Computed values

clean Si(001)-(2×1) surface with As as the topmost atomic layer, neutral In atom on Si's site, cell cross-section 2.36 nm² parallel to the surface by r2SCAN+rVV10 -> mean distance from In in the second atomic layer to its bonded host neighbours 2.62 Å, mean In–host bond distance at a third-layer site between the dimer rows 2.58 Å, mean In–host bond length at a layer-4 site between the dimer rows 2.56 Å, ⟨d(In–host)⟩, layer 4, under a dimer row 2.51 Å, average bond length between an In atom in the sixth atomic layer and its host neighbors 2.54 Å, mean In–host bond length at a layer-9 site 2.53 Å